| Crystal | System | Theory | Remark | Result |
|---|---|---|---|---|
| the aqueous cleavage of the Si-Si bond of SiH-Si across the dimer of a nine-atom cage cut from Si(100) and capped with H (a cluster model of silicon) by HF2⁻ | 3 further explicit waters, etchant at 1 mol/L, associative path | ωB97M-V/SMD//B3LYP-D4 | this method missed its lab check | activation free energy at 25 °C (largest rise from the reactants or any earlier minimum) 73.5 kJ mol⁻¹; common logarithm of the transition-state theory (TST) rate per bond per second in 1 molar etchant at 25 °C -0.1; log k_2 (Eyring, per bond, k_2 in M⁻¹ s⁻¹, 25 °C, infinite dilution) -0.1 |
| aqueous cleavage of the B-O bond of [B(OH)3-OH]⁻ by H2O2 (keeping its O-O bond) | with 3 extra water molecules treated explicitly, 1 mol L⁻¹ etchant, via a dissociative pathway | PBE0-D3(BJ)/SMD//B3LYP-D4 | this method missed its lab check | activation free energy at 25 °C (largest rise from the reactants or any earlier minimum) 44.0 kJ mol⁻¹; common logarithm of the transition-state theory (TST) rate per bond per second in 1 molar etchant at 25 °C 5.1 |